Calculated properties

| compound | symmetry | case | functional | remark | result |
|---|---|---|---|---|---|
| clean Co(0001) | - | surface Co atom (bonded to 9 Co, and to Si and I of the adsorbate; 0.1 Å above the adsorbate-free surface's top heavy atom; one of 2 alike) beside reacted SiI4 (split into Si (on Co) and 4 × I (on Co)), coverage 1.19 per nm² | PBEsol ΔSCF on r2SCAN+rVV10 geometries | its lab check passed, but had no case like this; its calibration, in a metal, may not carry over; other products may be lower; about the mean of a spin-split line | Co 2p3/2 core-level binding energy (CLBE, Fermi-level reference, aligned to one measured peak) 778.17 eV |
| reaction Ni(CH3CH(CH2)CH3)Cl* → Ni(CH3C(CH2)CH3)Cl* + H* on Al-terminated NiAl(100) | - | - | rev-vdW-DF2 | the barrier may be too low, as DFT didn't follow the whole path | C-H separation at the saddle point for the dissociating bond 1.63 angstrom; magnitude of the imaginary frequency at the transition state in the rigid-slab approximation 775 1/cm; net Bader charge of the adsorbate at the transition state -2.18 e; ZPE correction to E_a,fwd -0.08 eV |
| In-Ga-Zn oxide (amorphous, 2:1:1 metal atomic ratio) | - | O atom (bonded to 2 In, 1 Ga and 1 Zn; to 3 In without the defect; 2.45 Å from the defect) at interstitial H (charge -1; as H on metal; nearest metals In at 1.8 Å, In at 1.9 Å, Zn at 2.7 Å, Zn at 3.0 Å and In at 3.2 Å) | HSE06 on r2SCAN geometries | such values missed their lab check; a learned potential made the glass; usually not the lowest form at this charge | ¹⁷O quadrupolar coupling constant C_Q 3.35 MHz |
| clean Mo(110) | - | surface Mo atom (bonded to 10 Mo, and to O of the adsorbate; 0.1 Å above the adsorbate-free surface's top heavy atom; one of 3 alike) beside intact adsorbed Hf(OiPr)4, coverage 0.65 per nm² | RPBE ΔSCF on r2SCAN+rVV10 geometries | its lab check passed, but had no case like this | Mo 3d5/2 core-level binding energy (CLBE, Fermi-level reference, aligned to one measured peak) 227.88 eV; binding energy offset of the molybdenum 3d5/2 photoemission peak from the substrate's own peak -0.02 eV |
| Sb_1 on clean AlN(10-10) | - | - | transition-state theory on PBEsol with r2SCAN+rVV10's prefactor | the same calculation in r2SCAN+rVV10 missed its lab check on barriers | per-path rate constant for hopping in the lowest-barrier direction at 25 °C 4000 s⁻¹; per-path rate constant for hopping in the lowest-barrier direction at 100 °C 230000 s⁻¹; per-path rate constant for hopping in the lowest-barrier direction at 250 °C 2.3e+07 s⁻¹; per-path rate constant for hopping in the lowest-barrier direction at 400 °C 3e+08 s⁻¹ |
| Rh1 Si1 | Pnma | vacancy-assisted nickel migration, on Si's site, paired with a vacancy of Si, axes b < a < c | optB86b-vdW on r2SCAN geometries | not checked against measurements; activation energies built on it missed their lab check | migration barrier E_m (∥ [010]) 0.40 eV; upper bound on the barrier to 3D long-range migration, E_m 1.64 eV; highest transition-state energy among the impurity hops, referenced to the ground-state impurity–vacancy complex 0.22 eV |
| gaseous SnH2Cl2 | - | name: dichlorodihydridotin | binary-encounter-Bethe (BEB) theory on G0W0 levels//ωB97X-D3(BJ) | this method missed its lab check | peak total electron-impact ionisation cross-section 11.5 Å² |
| Ga1 P1 | - | magnesium on the gallium site adjacent to tellurium on the phosphorus site (Mg_Ga–Te_P), in its lowest form at each charge | HSE06 | not checked against measurements | formation energy change ΔE_form of the defect in charge state 0 for a -1.5% hydrostatic change in cell volume 175 meV; formation energy change ΔE_form of the defect in charge state 0 for a +1.5% hydrostatic change in cell volume -171 meV; E_f(ε) − E_f(0) for charge state q = 0, biaxial strain ε = -2% in the (001) plane, most favorable orientation 257 meV; E_f(ε) − E_f(0) for charge state q = 0, biaxial strain ε = +2% in the (001) plane, most favorable orientation -270 meV; ΔE_form (-1% strain, uniaxial stress ∥ [110], q = 0, most stable orientation) 54 meV; ΔE_form (+1% strain, uniaxial stress ∥ [110], q = 0, most stable orientation) -75 meV |
| polar orthorhombic HfO2 (Pca2₁) with C on 3.12% of anion sites, charge-compensated by vacancies on 3.12% of O sites | - | stress-free, Hf32C2O60 cell | HSE06 | not checked against measurements | calculated VBM–CBM gap (counting any defect levels) 1.8 eV |
| cassiterite (SnO2) | - | cobalt on the tin site (Co_Sn), in its lowest form at each charge | HSE06 | not checked against measurements | relaxation volume of the defect with charge -1, electron chemical potential at the VBM -3.8 Å^3; ΔV_rel (q = -1, E_F = E_C) -12.6 Å^3 |
| solid phase of Y(C17H29)(C8H8) | - | molecular crystal, space group P21/c, 4 formula units per primitive cell | PBE0-D4//rev-vdW-DF2 | the same calculation in rev-vdW-DF2 missed its lab check on differences between like compounds | electronic energy change on sublimation (no vibrational terms) 109.1 kJ/mol; enthalpy of sublimation at 298 K, estimated as the static sublimation energy minus 2RT 104.1 kJ/mol; dispersion component (D4) of the static energy of sublimation 133.5 kJ/mol |
| Zr(cyclo[CCHCHCHCH])CpCl2 adsorbed on Si-terminated ZrSi2(021) (axes c < a < b) | - | - | RPBE//rev-vdW-DF2 | the same calculation in rev-vdW-DF2 missed its lab check | formation energy taking Zr(s), CH4(g), HCl(g) and H2(g) as the reference states 8.69 eV |
| GaN, layered hexagonal, buckling suppressed by constraint, cation-site dopants Mg (16.7%) and Si (16.7%) | - | clamped to the wurtzite phase's (0001) plane at 0% biaxial strain, one quasi-random Ga32Mg8Si8N48 cell | HSE06 on r2SCAN+rVV10 geometries | not checked against measurements | energy difference from the wurtzite film, E − E_film(wurtzite) 530.6 meV per formula unit |
| hydroxylated wurtzite ZnO(0001) (5.6 bridging OH nm⁻²) | - | reaction O-ZnEt* + H2O2 → O-Zn(OEt)* + H2O (oxidant's insertion; following O-H* + ZnEt2 → O-ZnEt* + C2H6; the grafted Zn is bonded to one O and one OH of the surface), 1.08 nm² cell | rev-vdW-DF2//r2SCAN+rVV10 | not checked against measurements; a higher saddle may lie on the way; other bonds change too; the polar slab has an unscreened field; the saddle covers only a later part of the step | E_a from the start of the path 3.15 eV; transition-state energy relative to the separated reactants -1.86 eV |
| HfZrO4 | Pc | Y on Hf's site next to Y on Zr's site, polar orthorhombic phase, Hf and Zr in alternate (001) planes, charge -1, spin 1/2, about C1 symmetry, nucleus: O with 2 Hf at 2.12 to 2.16 Å, 1 O at 2.36 Å and 1 Y at 2.38 Å, with the most spin | HSE06 | this charge is never the stable one | local p-channel spin population (PAW-sphere projection) 0.553 electrons |
| non-polar orthorhombic (Pbcn) HfO2 with Sr on 6.25% of the cation sites and compensating vacancies on 3.12% of the O sites, with the dopants filling adjacent cation planes in turn, normal to the polar phase's c axis | - | stress-free, Hf30Sr2O62 cell | PBEsol | not checked against measurements | calculated VBM–CBM gap (counting any defect levels) 3.7 eV |
| the reaction Cu(acac)2* → Cu(acac)* + acac* on Al-terminated θ-CuAl2(001) precovered with 1.6 acac per nm² | - | 1.83 nm² cell, acac: acetylacetonate | rev-vdW-DF2 | this method missed its lab check on clean surfaces' barriers; the surface itself rearranges; the layer rearranges into a higher form than its reference, and a lower one may exist; an adsorbed state may be short-lived; it may split as it lands; the saddle has no imaginary mode on a rigid slab; the saddle is mainly another motion than the bond's breaking | transition-state energy relative to the adsorbed reactant 0.22 eV |
| N1 V1 | P-6m2 | vacancy-assisted rhodium migration, on N's site, paired with a vacancy of N | optB86b-vdW on r2SCAN geometries | not checked against measurements; may not be converged with the cell's size; the host rearranges differently round the pair and the lone vacancy | impurity–vacancy binding energy (positive if attractive) 1.39 eV |
| the reaction Ru(hfac)2(CO)2* → Ru(hfac)(CO)2* + hfac* on Ru(0001) precovered with 15.7 Zn per nm² | - | 1.59 nm² cell, hfac: hexafluoroacetylacetonate | r2SCAN+rVV10//rev-vdW-DF2 | the same calculation in rev-vdW-DF2 missed its lab check on clean surfaces' barriers; the clean surface was searched harder than the layer; DFT didn't follow the whole path; it binds differently on the clean surface; the clean surface's value is doubtful | E_TS(covered) − E_TS(clean), both relative to the gas phase 3.48 eV |
| α-Al2O3 | R-3c | Ga on Al's site next to N on O's site, charge +2, spin 1/2, about C1 symmetry, nucleus: O with 3 Al at 1.87 to 2.06 Å and 1 Ga at 2.01 Å, 2.54 Å from the atom with the most spin | r2SCAN on HSE06 geometries | - | ¹⁷O quadrupole coupling constant 2.19 MHz; ∫(ρ↑ − ρ↓) dV over the atom's Voronoi cell 0.053 electrons |
| octafluorocyclobutane adsorbed on bare In0.5Ga0.5As(110) | - | coverage 0.69 per nm², intact | RPBE-D3//r2SCAN+rVV10 | the same calculation in r2SCAN+rVV10 missed its lab check; the alloy is an ordered stand-in | adsorption energy E_ads (negative = exothermic) -0.20 eV |
| In-Ga-Zn oxide (amorphous, 4:1:1 metal atomic ratio) | - | O atom (bonded to 2 In, 1 Ga and 1 Zn; 2.92 Å from the defect) at interstitial H (charge -1; as H on metal; nearest metals Ga at 1.6 Å, In at 2.8 Å, In at 3.1 Å, In at 3.3 Å and Ga at 3.3 Å) | LAK on r2SCAN geometries | such values missed their lab check; a learned potential made the glass; usually not the lowest form at this charge | ¹⁷O quadrupolar coupling constant C_Q 3.13 MHz |
| GaMe3 adsorbed on α-cristobalite SiO2(101) with 4.9 Si-H per nm² | - | coverage 0.61 per nm², intact | r2SCAN+rVV10 | - | surface deformation energy 0.03 eV; adsorbate distortion energy 0.04 eV; interaction energy of adsorbate and substrate frozen in their adsorbed geometries -0.54 eV; E_ads,nl (nonlocal dispersion part of the adsorption energy) -0.29 eV |
| InGaZnO4 in non-crystalline form | - | reaction Ga-O + HCl → Ga-Cl + H-O of one molecule with one Ga-O bond, at one 1.87 Å bond picked as typical, with the attacked Ga bonded to 5 O, and the leaving O to 1 Ga, 2 Zn and 1 In at angles of 103°, 106° and 131° to the bond | r2SCAN+rVV10 | a learned potential made the glass | calculated E_LUMO − E_HOMO at Γ for the starting cell without the molecule 1.32 eV |